[LDA on r2SCAN+rVV10 geometries] slab model of the monoclinic ZrO2 (111) surface (P21/c, free-standing, 6 cation layers), 2 Zr of the second cation layer replaced by Al, with 1 O vacancy, per 49 Å² cell, no adsorbates (remark: the same calculation in r2SCAN+rVV10 missed its lab check): solute segregation energy E_segr from the film's mid-thickness (negative for favourable segregation) = -0.291 eV per Al